When Y3ScO6 (R-3) is calculated with r2SCAN, the net magnetic moment μ is 0.00 Bohr magnetons per atom.

We ran r2SCAN+rVV10 on ordered Sn0.5Si0.5S2 (C2/m) and found that its net magnetic moment μ is 0.00 Bohr magnetons per atom.

We ran r2SCAN on NaSrTbCl6 (P3) (remark: 4f moments left out) and found that its net magnetic moment μ is 0.00 Bohr magnetons per atom.

When LaFeCoP2 (I-4m2) is calculated with r2SCAN, the net magnetic moment μ is 0.00 Bohr magnetons per atom.

When KH4F5 (Cmcm) is calculated with r2SCAN+rVV10, the net magnetic moment μ is 0.00 Bohr magnetons per atom.

We ran optB86b-vdW on TaIrTe4 (Pmn21) and found that its net magnetic moment μ is 0.00 Bohr magnetons per atom.

We ran PBE on Rb2CF6 (I-42m) and found that its net magnetic moment μ is 0.00 Bohr magnetons per atom.

When ThOsSi (P4/nmm) is calculated with r2SCAN, the net magnetic moment μ is 0.07 Bohr magnetons per atom.